Task: estimate the LDA result for a neutral missing scandium atom in tetragonal BiZrSc [I4/mmm] (30-atom simulation cell, with respect to the elemental phases).
Answer: defect formation enthalpy ΔHf 1.90 eV

Q: What does r²SCAN give for a neutral missing nitrogen atom (next to 3 Hf and 3 Nb) in hexagonal NbHfN2 [P-6m2] (48-atom simulation cell, with respect to the elemental phases)?
A: The defect formation enthalpy ΔHf is 3.24 eV.

Q: What does r²SCAN give for a neutral Cu vacancy (next to 8 Al and 2 Ru) in RuIrCu2Al8 [C222] (36-atom cell, from the pure elements)?
A: The defect formation enthalpy ΔHf is 1.17 eV.

Task: estimate the r²SCAN result for a neutral missing nickel atom in tetragonal NiIr9Ru2 [P4/mmm] (48-atom simulation cell, with respect to the elemental phases).
Answer: defect formation enthalpy ΔHf 1.67 eV